DFT results

- Cd2Ge2PAs3 in C2, No. 5: PET-OMat-S (machine-learned potential) formation energy -0.08 eV/atom
- LaAu5Ga2Sn in P4/mmm, No. 123, Zn replacing Ga, 1 in 8: r2SCAN meta-GGA a-axis lattice constant 4.552 Å, unit-cell parameter c 8.752 Å, ⟨d_NN⟩ (dopant site, 5-fold coordination) 2.554 Å, atomic volume change ΔΩ/Ω_0 -0.085 %
- Zn15In in P-6m2, Au substituting for Zn (site 3 of 5), 1 in 45: SG4 (remark: doubtful: it includes the strain energy of another functional's geometry) ΔE_sub -0.70 eV
- TiNbMoCu in F-43m, No. 216: r2SCAN meta-GGA calculated energy gap 0.00 eV
- TeSeF in P-1, No. 2, ultrathin sheet, 2 layers: rVV10 calculated energy gap 0.00 eV
- Sc5TiAs6(010) surface in C2/m, No. 12, 17.0 Å film: r²SCAN+SOC (remark: doubtful: it includes the strain energy of another functional's geometry) surface formation energy 1.41 J m⁻²
- PdSnSe3 in C2/m, neutral Pd vacancy, 30-atom cell: DFT-LDA (remark: doubtful: the moment doesn't fit the electron count, so bands are partly filled on this k-mesh) cell spin magnetic moment 1.407 μ_B, largest on-site spin moment 0.169 μ_B
- CsRbNbI6 in F-43m, No. 216: DFT (PBEsol) (remark: doubtful: the cell and its end members may not have kept one structure) mixing energy relative to Cs2NbI6 and Rb2NbI6 in the Fm-3m structure 0.331 meV/atom
- Mg2Sc3Ni2 in Cmmm, No. 65: r2SCAN meta-GGA calculated energy gap 0.00 eV
- C15 TaV2 in Fd-3m, No. 227, Sc replacing Ta, 1 in 8: optB88-vdW mean density of states in a window of roughly ±0.4 eV centred on E_F 1.448 states/eV per atom
- CuHg2InSe4(010) surface in Cm, No. 8, 4.2 Å film: PBEsol+D3 (remark: doubtful: it includes the strain energy of another functional's geometry) surface formation energy 0.47 J m⁻²
- B3P2As in P3m1, (11-20) surface, 9.8 Å film: WC (remark: doubtful: it includes the strain energy of another functional's geometry) surface formation energy 1.96 J m⁻²
- ordered MoS1.5Te0.5 in P2/m, No. 10: rVV10 cell volume per atom 20.5 Å³ per atom
- SrNbIr in P4/nmm, No. 129: DFT-LDA mean density of states in a window of roughly ±0.2 eV centred on E_F 0.802 states/eV per atom
- Hf2TiC2 in C2/m, No. 12: DFT (PBEsol) mean density of states in a window of roughly ±0.2 eV centred on E_F 0.374 states/eV per atom
- WAlO4 in Cmmm, No. 65, Sb replacing W, 1 in 4: vdW-DF-cx ΔE_sub 3.36 eV
- NiCu5 in P-3m1, (10-10) surface, 8.7 Å film: r²SCAN+rVV10 work function 4.60 eV
- Ti5MoCu2 in I4/mmm, No. 139: EAM (force field) G_H 44.94 GPa, Hill Young's modulus E_H 119.7 GPa, C11 198.7 GPa, C12 49.14 GPa, C13 106.3 GPa, C33 144.6 GPa
- CuMoO4-III in P-1, Cd substituting for Cu, 1 in 4: PBE0 (remark: not the ground state) calculated max. energy gap near E_F 3.773 eV, calculated occupied-unoccupied gap 3.773 eV, cell spin magnetic moment 3 μ_B, largest on-site spin moment 0.776 μ_B
- NiWO4 in C2/m: LDA+U calculated max. energy gap near E_F 2.928 eV, calculated occupied-unoccupied gap 2.928 eV [observed: NiWO4 (wolframite, P2/c): band gap = 2.97 eV]
- Hf5NbIn2 in I4/mmm, No. 139: PET-OMAD-S (machine-learned potential) B_0 100 GPa
- CuGa2AsTe2 in I-4m2, No. 119: r²SCAN+rVV10+SOC (remark: doubtful: it includes the strain energy of another functional's geometry) formation energy -0.33 eV/atom
- Y2SiS in I4_1/amd, No. 141, neutral native S interstitial, 32-atom cell, from the pure elements: TM (remark: doubtful: it includes the strain energy of another functional's geometry) formation energy 0.05 eV
- Ta5Ru6Cu in Immm: r2SCAN meta-GGA calculated energy gap 0.00 eV